DFT results

[rev-vdW-DF2] chd adsorbed on Mo(110) precovered with 2.7 CH2CHCH2 per nm², 1.12 nm² cell, chd: 1,3-cyclohexadiene: shortest adsorbate-to-substrate C–Mo bond distance = 2.22 angstrom, shortest adsorbate-to-substrate H–Mo bond distance = 2.04 angstrom, longest C–C bond in the adsorbed species = 1.52 angstrom, carbon–hydrogen bond length in the adsorbate = 1.14 angstrom